With r2SCAN meta-GGA, we obtain for orthorhombic WRh2 (space group Pnma, no. 62) an absorption of a small sphere in water (400 to 700 nm) of 7.0 μm²/μm³ and an absorption of a small sphere in water (700 to 1350 nm) of 2.8 μm²/μm³. With r2SCAN meta-GGA, we obtain for LaTa2O6 (space group C2/m) an absorption of a small sphere in water (400 to 700 nm) of 5.9 μm²/μm³ and an absorption of a small sphere in water (700 to 1350 nm) of 18 μm²/μm³. Calculations on tetragonal ruthenium monoboride (space group I4_1md, no. 109) with r2SCAN meta-GGA yield an absorption of a small sphere in water (400 to 700 nm) of 9.6 μm²/μm³ and an absorption of a small sphere in water (700 to 1350 nm) of 5.1 μm²/μm³. With r2SCAN meta-GGA, we obtain for orthorhombic Pd3Cd2In (space group Cmmm, no. 65) an absorption of a small sphere in water (400 to 700 nm) of 37 μm²/μm³ and an absorption of a small sphere in water (700 to 1350 nm) of 2.0 μm²/μm³.